DFT results

HfTeHBr in #160
functional: rVV10
hole effective mass (harmonic mean over directions): 0.729 m_0